* bare (110) face of tungsten, reaction AlMe2(OiPr) → AlMe(OiPr)* + Me* (AlMe2(OiPr) = isopropoxodimethylaluminium) at a full inhibitor layer of acetic acid (bound by AcOH → C2H3O2* + ½ H2; 7.4 per nm²), 1.48 nm² cell, gas at 10 Pa: transition-state theory on rev-vdW-DF2//r2SCAN+rVV10 (remark: not checked against measurements; from a constrained structure, not a true saddle; the final products' energy is unknown; the inhibitors move aside, over an unknown barrier; with estimated vibrations) log10(r$_{net}$ / s⁻¹) per site at 150 °C, competing reactions neglected -70.5, log10(r$_{net}$ / s⁻¹) per site at 250 °C, competing reactions neglected -57.5, log10(r$_{net}$ / s⁻¹) per site at 350 °C, competing reactions neglected -48.7